At the r2SCAN+rVV10 level, the reaction F* + H* → HF(g) (recombinative desorption) at facing atoms of two dimer rows (Si-F and Si-H) on otherwise H-covered Si(001)-2×1 (2.36 nm² cell) shows a change in the cell's outward dipole (at the transition state, from the surface before the step) of 0.03 e Å, a Hirshfeld charge of the reacting F atom (at the transition state) of -0.16 e, a Hirshfeld charge of the reacting H atom (at the transition state) of 0.09 e and a change in the cell's outward dipole (after the step, with any gaseous product gone, from the surface before the step) of 0.11 e Å.

At the r2SCAN+rVV10 level, the etch step CH3F(g) → CH3 (on 1 O) + F (on 2 Zr) (CH3F breaking its C-F bond) on clean m-ZrO₂ (001) surface (A_cell = 1.07 nm²) (remark: the surface is metastable, as it has a lower form) shows a change in the cell's outward dipole (with the products adsorbed, from the surface before the step) of 0.15 e Å.

According to r2SCAN+rVV10, the etch step (*Ge)GeH3 → *GeH + GeH2(g) (GeH2 leaving) on Ge(111) with a monolayer of H (one on each outermost Ge atom) (A_cell = 1.25 nm²) has a change in the cell's outward dipole (after the step, with any gaseous product gone, from the surface before the step) of -0.01 e Å.

According to r2SCAN+rVV10, the etch step (*N)2SiF2 + HCl(g) → (*N)SiClF2 + *NH (HCl breaking the Si-N back bond; once the site has reacted with 1 HF) on a-Si₃N₄ surface model with 4.3 NH₂ sites and 4.3 NH sites per nm² (at the Si atom initially bonded to two F (1.59, 1.60 Å) and two N (1.71, 1.73 Å), 1.71 Å bond cleaved, 1.16 nm² surface cell) (remark: one patch of a glass that a learned potential made; one site of one small amorphous model; the saddle covers only a later part of the step; the saddle may be that of another motion; the surface is metastable, as it has a lower form) has a change in the cell's outward dipole (at the transition state, from the surface before the step) of -0.47 e Å, a Hirshfeld charge of the reacting N atom (at the transition state) of -0.24 e, a Hirshfeld charge of the reacting Si atom (at the transition state) of 0.51 e, a Hirshfeld charge of the reacting Cl atom (at the transition state) of -0.29 e and a Hirshfeld charge of the reacting H atom (at the transition state) of 0.10 e.